Simulation summary

[GGA-PBEsol] cubic VC (Fm-3m), under uniaxial tension along [111], all other stress components relaxed (remark: past the first instability in r2SCAN): true stress at 40% tensile strain = 78.3 GPa
[HSE06-D3(BJ)//r2SCAN+rVV10] α-PdCl2 (110), reaction Pd(OH)* + Cl* + H2O(g) → Pd(OH)2* + HCl(g) at a top Pd atom (originally bonded to 4 Cl), 1.55 nm² slab cell (remark: not checked against measurements): ΔE_uptake of the ligand = 0.93 eV
[HSE] near-interface H interstitial in HfO2/Ge(001), 0.1 Å into the Ge from interface 2, the lower (001) face of Ge against HfO2, bonded to 1 O at charge +1, bonded to 1 O at charge -1 (remark: one site in one model; the H stays a proton, with its electrons on the stack's own atoms): total spin magnetic moment (q = 0) = 1 μB, nearest-neighbor distance of the H atom, to O, charge state 0 = 0.968 Å, IAO partial charge on H (charge state 0) = 0.38 e, max. Hirshfeld spin per atom (Ge, q = 0) = 0.19 μB
[HSE] C vacancy with added 3 H near the interface of nitrided SiO2 on the polar faces of 4H-SiC, 3.8 Å into 4H-SiC from interface 1, Si face (0001) of 4H-SiC against nitrided SiO2 (remark: one site in one model; not checked against measurements): binding energy (positive if bound) relative to 3 separate atoms of interstitial H 4.9 Å into the 4H-SiC (Fermi level at the VBM of 4H-SiC) = 1.21 eV, binding energy (positive if bound) relative to 3 separate atoms of interstitial H 4.9 Å into the 4H-SiC (Fermi level at mid-gap of 4H-SiC) = 7.14 eV, binding energy (positive if bound) relative to 3 separate atoms of interstitial H 4.9 Å into the 4H-SiC (Fermi level at the CBM of 4H-SiC) = 2.75 eV
[RPBE//rev-vdW-DF2] reaction Ru(CH2CHCHCH2)(PhEt)* → Ru(PhEt)* + CH2CHCHCH2* on Ru(0001) precovered with 7.5 O per nm², 1.59 nm² cell, PhEt: ethylbenzene (remark: the barrier may be far too high, as the path may not begin at the reactant's lowest pose; DFT didn't follow the whole path; the saddle is mainly another motion than the bond's breaking): E_TS relative to the gas-phase reactant = 2.63 eV, difference in gas-referenced transition-state energy between the covered and clean surfaces (covered − clean) = 2.17 eV
[rev-vdW-DF2] the reaction SiCH3* + H* → CH4* + Si* on Co/Si-terminated CoSi2(110) (remark: this method missed its lab check): activation barrier from reactants adsorbed at infinite separation = 2.12 eV
[r2SCAN+rVV10] bare W(110) surface, N atom (bonded to 3 H, and to W of the surface) of intact adsorbed NH3, adsorbate coverage of 0.88 per nm²: bond distance R(N–H) = 1.02 Å, N(adsorbate)-W(surface) bond distance = 2.27 Å, z coordinate relative to the highest non-hydrogen atom of the slab without adsorbate = 2.4 Å
[HSE] θ-Al2O3 (C2/m), diffusion of interstitial Zn, path: the lowest for long-range travel along one line, charge 0 (remark: a rival form or path lies close; not checked against measurements): lowest eigenvalue of the saddle-point elastic dipole tensor relative to the orientation-averaged ground state (positive for lattice expansion) = 0.9 eV, ΔP_2 (ΔP_1 ≤ ΔP_2 ≤ ΔP_3), principal values of the saddle-point elastic dipole minus the orientation-averaged ground-state dipole, positive = expansive = 2.9 eV, highest principal value of the activation elastic dipole tensor (saddle point minus orientation-averaged ground state, positive for expansion) = 12.7 eV
[PBEsol + Landauer transport] F solute at the fcc Ir Σ3 (112)[1-10] STGB, Ir-site substitution, solute areal density 1.38 nm⁻² (remark: the same calculation in r2SCAN missed its lab check on pure metals' clean boundaries; may not be converged): excess specific resistance relative to the clean boundary = 0.063 fΩ m², specific resistance (resistance × area) = 0.626 fΩ m², mean electron reflectance = 55.7 %, G/A (Landauer) = 0.8906 ×10¹⁵ S/m²
[r2SCAN on r2SCAN+rVV10 geometries] clean anatase TiO2(101) surface, C atom (bonded to H and 2 C; one of 5 alike) of intact adsorbed aniline, adsorbate coverage of 0.86 per nm²: atoms-in-molecules (AIM) charge on C in the ground state = 0.00 e, Bader charge on core-ionised C, counting the hole's positive charge = -1.25 e, core-hole-induced increase in the adsorbate's Bader electron count (overestimates CT) = 0.11, spread of the C 1s initial-state shifts across like atoms (highest minus lowest) = 0.19 eV
[r²SCAN] amorphous In-Zn-O with In:Zn = 1:1, In atom (bonded to 5 O; to 6 O without the defect; 1.86 Å from the defect) at an O vacancy with one H 3.4 Å away (charge -1; as H on metal; the missing O was bonded to 3 In and 1 Zn; the metals nearest to the vacant site are Zn at 1.6 Å, In at 1.9 Å, In at 1.9 Å, In at 2.8 Å and In at 3.4 Å) (remark: not checked against measurements; a learned potential made the glass; it may ionize in a larger cell; metals trap two of the electrons, and in HSE06 such forms are almost never as stable as charge +1; without the cell's charged background, about 0.2 eV higher per unit of positive charge; with the core hole its sign may differ): initial-state In 1s core-level binding energy shift relative to the In average in the defect-free film = 0.44 eV, initial-state In 1s core-level binding energy shift relative to the same atom in the defect-free structure = 0.31 eV
[DD-PBE0 on HSE06 geometries] wurtzite ZnO, vacancy–Ag defect pair (V_Zn–Ag_Zn), charge 0, spin 1/2, about Cs symmetry, nucleus: Zn with 4 O at 1.96 to 1.98 Å, 4.39 Å from the atom with the most spin, mean of 2 alike: ∫(ρ↑ − ρ↓) dV over the atom's Voronoi cell = 0.001 electrons